ZrGeTeSe3 (space group Cmc2_1, #36) by r2SCAN+rVV10 -> nearest neighbours (Se–Se) 2.36 Å, nearest neighbours (Ge–Se) 2.50 Å, nearest neighbours (Ge–Te) 2.67 Å, nearest neighbours (Zr–Se) 2.74 Å
GaRhTaO6 (space group P4_2nm, #102) by r2SCAN -> shear modulus 87.7 GPa, Young's modulus 234 GPa, Poisson ratio 0.34, density 7.72 g/cm³, hydrostatic bulk modulus 237 GPa, universal anisotropy index 1.8
Y2IrSi2 (space group C2/m, #12) by r2SCAN -> mean Bader charge (Y) 1.58 e, mean Bader charge (Ir) -1.83 e, mean Bader charge (Si) -0.66 e
Fe5Ga (space group Cmmm, #65) by r2SCAN -> interband ε2 (0.5 eV) 55, interband ε2 (0.75 eV) 42, interband ε2 (1 eV) 31, interband ε2 (1.25 eV) 28, interband ε2 (1.5 eV) 20, interband ε2 (2 eV) 17
Sr3Cu4Zn2 (space group C2/m, #12) by r2SCAN -> bulk modulus 44 GPa
Zr3BN (space group Cmcm) by r2SCAN -> volume 15.0 Å³/atom
SnSbO4 (space group I41md) by r2SCAN -> colour CIELAB (L*) 48, colour CIELAB (a*) -5, colour CIELAB (b*) 26, colour CIELAB (C*) 26
Hf8Pd3Zn (space group P4/mmm, #123) by r2SCAN -> colour CIELAB (L*) 78, colour CIELAB (a*) 5, colour CIELAB (b*) -1, colour CIELAB (C*) 5
CaPtGe (space group Pnma, #62) by r2SCAN -> bulk modulus 100 GPa
Ba3AuIn (space group Fmmm, #69) by r2SCAN -> interband ε2 (3 eV) 5.4, interband ε2 (5 eV) 4.6
Mo(O2)F5 (space group Immm) by r2SCAN+rVV10 -> magnetic moment 0.38 μB/atom
PdPtF6 (space group P2_1/c, #14) by r2SCAN -> Curie temperature 54 K, mean field temperature 66 K, Curie Weiss temperature 66 K, magnon bandwidth 26 meV, spin wave stiffness 122 meV Å², exchange stiffness 0.90 pJ/m [lab value: PdPtF6 (LiSbF6 type, R-3): Curie-Weiss temperature = 22 K; PdPtF6 (R-3): Curie temperature = 25 K]